Computed values

Calculations on CH₃OH* → CH₃O* + H* on Ru(0001) precovered with 5.9 Cl/nm² (surface cell area 1.02 nm²) with r2SCAN+rVV10//rev-vdW-DF2 (remark: the same calculation in rev-vdW-DF2 missed its lab check on clean surfaces' barriers) yield an intrinsic activation energy of the surface step, from the adsorbed reactant of 1.09 eV, a reverse activation energy relative to the separately adsorbed products of 1.06 eV and a change in transition-state energy from the clean surface, with both energies relative to the gas of 0.13 eV.